crystal	case	functional	remark	result
clean Rh(111) vs. amorphous HfO₂ with 6.7 OH/nm²	initial uptake of MoO2Cl2 with no inhibitor, at 10 Pa precursor	transition-state theory on optB88-vdW//r2SCAN+rVV10 (no better than guessing on published processes)	r2SCAN+rVV10 missed its lab check on sticking probabilities; first steps on ideal surfaces, not a film's selectivity; one patch of a glass that a learned potential made; the limits are for a further step that takes 1 s or no time; this approach missed its lab check on selectivity; uptake on Rh(111) may be too high	lower bound on log10(r_uptake on Rh(111) / r_uptake on HfO₂) at 550 °C -2.1; upper limit of the common logarithm of the uptake rate on Rh(111) divided by that on HfO₂, 550 °C 0.1
Ru(0001), with a quarter layer of O in hcp hollows (2×2) versus amorphous SiO2 with 4.1 OH per nm²	initial uptake of methoxo(methyl)bis(methylcyclopentadienyl)hafnium with no inhibitor, precursor at 10 Pa	transition-state theory on rev-vdW-DF2//r2SCAN+rVV10 (no better than guessing on published processes)	this method missed its lab check on sticking probabilities; first steps on ideal surfaces, not a film's selectivity; one patch of a glass that a learned potential made; the reference surface relaxed to a lower form; the slab has a lower form; this approach missed its lab check on selectivity	log10 rate ratio of uptake, O-covered Ru versus SiO₂, at 150 °C 0.1; log10 rate ratio of uptake, O-covered Ru versus SiO₂, at 250 °C 0.9
pristine Cu(111)	(cyclopentadienyl)tris(dimethylamido)hafnium adsorbed on a full inhibitor layer of isopropanol (bound by iPrOH → C3H7O* + ½ H2; 3.4 per nm²), less one molecule per cell,, 1.48 nm² of surface per supercell	rev-vdW-DF2//r2SCAN+rVV10	not checked against measurements	molecular ΔE_ads (negative for binding) -0.93 eV
pristine Ru(0001)	reaction Ru(EtCp)2 → C14H17Ru* + H* (by C-H scission; Ru(EtCp)2 = bis(ethylcyclopentadienyl)ruthenium) at a full inhibitor layer of chlorotrimethylsilane (bound by SiMe3Cl → SiC3H8Cl* + ½ H2; 2.5 per nm²), less one molecule per cell,, 1.57 nm² supercell, gas pressure 10 Pa	transition-state theory on rev-vdW-DF2//r2SCAN+rVV10	not checked against measurements; assumes that the H is carried off; the inhibitors move aside, over an unknown barrier; with estimated vibrations	log10 of the net turnover frequency in s⁻¹ at 150 °C, neglecting competing reactions 1.7; log10 of the net turnover frequency in s⁻¹ at 250 °C, neglecting competing reactions 1.0; log10 of the net turnover frequency in s⁻¹ at 350 °C, neglecting competing reactions 0.7